DFT results

Calculations on the reaction Hf(HN(CH3)2)(NH)* → Hf(NH)* + HN(CH3)2* on Hf/N-terminated HfN(100) with optB88-vdW//rev-vdW-DF2 (remark: the same calculation in rev-vdW-DF2 missed its lab check; the program warned about an electronic state) yield a reaction barrier measured from the adsorbed reactant of 0.82 eV.
With r²SCAN+rVV10, we obtain for polar orthorhombic (space group No. 29) Hf0.5Zr0.5O2 co-substituted with La (3.12% of cation sites) and Al (3.12% of cation sites) plus compensating O-site vacancies (1.56% of O sites) (zero pressure, one Hf15Zr15LaAlO63 SQS) a CN_eff(La) of 6.4, a mean bond distance of La to its bonded neighbours of 2.414 Å, a CN_eff(Hf) of 6.7, a mean bond distance of Hf to its bonded neighbours of 2.128 Å, a CN_eff(Zr) of 6.7 and a mean bond distance of Zr to its bonded neighbours of 2.143 Å.